When Ge on Si's site next to Si on C's site in 4H-SiC [P63mc] (on the hexagonal site of Si and the quasi-cubic site of C, net spin 1 μB at charge +1 and 0 μB at charge 0) is calculated with r2SCAN meta-GGA (remark: the same atoms are lower as another defect; such values missed their lab check), the relaxation energy (charge +1, from the geometry of charge 0) is 0.19 eV, the Huang Rhys factor (charge +1, from the geometry of charge 0) is 2.6, the effective phonon energy (charge +1, along the +1/0 configuration coordinate) is 52 meV, the relaxation energy (charge 0, from the geometry of charge +1) is 0.27 eV, the Huang Rhys factor (charge 0, from the geometry of charge +1) is 3.6 and the effective phonon energy (charge 0, along the +1/0 configuration coordinate) is 63 meV.
When double-layer MoSi₂N₄ with no interlayer rotation and AbBcBbA BcCaCcB stacking order (under -4% biaxial strain, stacking listed bottom to top, anions in uppercase) is calculated with optB86b-vdW (remark: not checked against measurements), the interlayer spacing between the facing atomic planes is 2.986 Å, the electrostatic potential step (vacuum above minus below) is 85.1 mV, the interlayer shear mode of rigid layers is 15.5 cm-1, the interlayer breathing mode of rigid layers is 32.5 cm-1 and the mean electrostatic potential at the upper layer's atoms minus the lower's is 82.8 mV.
When the recoil ejection of H from the surface of hydroxylated β-Ga2O3(010), with 5.8 terminal OH and 5.8 bridging OH per nm² (kick along the outward normal to the H atom, which has 1 H-O bond to the surface and is outermost, 1.37 nm² cell at 0 K) is calculated with r²SCAN molecular dynamics (remark: not checked against measurements), the threshold recoil energy is 5.55 eV and the ratio of the threshold recoil energy to the frozen-atom removal energy is 1.03.
We ran B3LYP-D4/C-PCM on the Si-O bond hydrolysis of SiF₃-OH with H₃PO₄ assistance in aqueous medium (with 3 extra explicit water molecules and 1 M etchant, via an associative route) (remark: this method missed its lab check) and found that its Gibbs energy rise at 25 °C (between the two points that set ωB97M-V's barrier) is 29.3 kJ/mol.
We ran harmonic transition-state theory on r²SCAN+rVV10//rev-vdW-DF2 on the reaction O2* → 2 O* on Ru(10-15) precovered with 1.2 dmpd per nm² (1.69 nm² cell, dmpd: 2,4-dimethylpentadienyl) (remark: the same calculation in rev-vdW-DF2 missed its lab check on clean surfaces' barriers; an adsorbed state may be short-lived; it may split as it lands) and found that its log10 of the forward rate constant in s⁻¹ (200 °C) is 12.7, its log10 of the forward rate constant in s⁻¹ (300 °C) is 12.7 and its log10 of the forward rate constant in s⁻¹ (400 °C) is 12.8.
When a gallium atom occupying an indium lattice site paired with a nitrogen atom occupying an oxygen lattice site (Ga_{In}–N_{O}) in bixbyite In₂O₃ [Ia3̄] (charge 0, spin 1/2, on the In site with 6 O at a mean 2.19 Å, about C1 symmetry, nucleus: N with 1 Ga at 2.00 Å and 3 In at 2.18 to 2.49 Å, part of the defect and with the most spin) is calculated with r²SCAN on HSE06 geometries (remark: in a test radical the isotropic part was over 25% off the all-electron value), the isotropic ¹⁴N hyperfine coupling a is 51.4 MHz and the axial ¹⁴N hyperfine coupling b (A∥ = a + 2b) is 36.8 MHz.
We ran DFT (PBEsol) on the band of the O-H stretch of OH bonded to Hf (the highest in wavenumber of 3 such; one mode per cell) at the reacting site after the step O-HfCl(OH)2* + H2O → O-Hf(OH)3* + HCl (earlier: HfCl4 binds at O-H and loses Cl as HCl, then H2O replaces the grafted group's Cl with OH, releasing HCl (twice)) on alpha-cristobalite SiO₂ (101) surface carrying 4.9 × 10¹⁴ single silanols/cm² (A_cell = 1.6 nm²) (remark: not checked against measurements; the product may have lower forms; rough, from few k-points) and found that its infrared intensity (per cell, summed over both in-plane directions) is 80 km/mol.
We ran r²SCAN+rVV10 on an O atom (bonded to H and C; donating an H bond to O) of intact adsorbed HCOOH on fluorinated monoclinic HfO2(001), with 7.6 bridging F per nm² (coverage 0.95 per nm²) (remark: one of several forms of this termination; the surface is metastable, as it has a lower form) and found that its bond length O-H is 1.08 Å, its bond length O-C is 1.27 Å, its hydrogen-bond length from H to its acceptor (donated to O) is 1.39 Å and its height above the adsorbate-free surface's top heavy atom is 2.1 Å.
When N,N'-dimethylacetamidinate transfer from adsorbed Al(N(CH₃)₂)(Me-amd) to the Al/Ru-terminated RuAl(110) surface leaving adsorbed Al(N(CH₃)₂) (Me-amd: N,N'-dimethylacetamidinate) is calculated with harmonic transition-state theory on optB88-vdW//rev-vdW-DF2 (remark: the same calculation in rev-vdW-DF2 missed its lab check on barriers), the log10 of the forward rate constant in s⁻¹ (200 °C) is 5.5, the log10 of the forward rate constant in s⁻¹ (300 °C) is 6.7, the log10 of the forward rate constant in s⁻¹ (400 °C) is 7.5 and the log10 of the backward rate constant in s⁻¹ (300 °C, per site at unit coverages) is 10.1.
We ran RPBE//rev-vdW-DF2 on H₂O* → OH* + H* on Ir(211) already carrying 9.1 × 10¹⁴ O adatoms/cm² (lateral cell area: 1.09 nm²) (remark: not checked against measurements; the layer rearranges into a lower form than its reference; the layer rearranges into a higher form than its reference, and a lower one may exist; the layer has a lower arrangement that the search missed; the search may have missed a lower arrangement of the layer) and found that its reaction energy (each species adsorbed separately) is 0.77 eV.
We ran rev-vdW-DF2 on Si-terminated IrSi(011) with one Ir atom 3.5 Å below the surface replaced by Zr (axes chosen so that b < a < c) (remark: this method missed its lab check on pure metals; a whole plane shifted sideways, so it may depend on the slab's size) and found that its substitution energy (Zr taken from solid Zr, Ir returned to solid Ir) is 0.06 eV.
We ran HSE06 hybrid DFT on Si_i point defect near the SiO₂-on-Si₃N₄ interface (6.6 Å into the amorphous Si3N4 from interface 2, bonded to 4 N at charge +4, bonded to 1 H + 2 N + 1 Si at charge -2, Fermi level at the VBM of amorphous Si3N4, against Si) (remark: one site in one model; its rebonding leaves an atom further out short of a bond; the defect moves or rebonds away from this site; not converged with the cell's size; not checked against measurements) and found that its formation energy (charge +2) is -3.64 eV and its formation energy (charge +1) is -1.51 eV.